Calculations on Sc2CoSb [P21/m] with r2SCAN meta-GGA yield a magnitude of the Sb quadrupole coupling constant of 113 MHz and a Sb NQR frequency ν_NQR (highest line) of 33.6 MHz.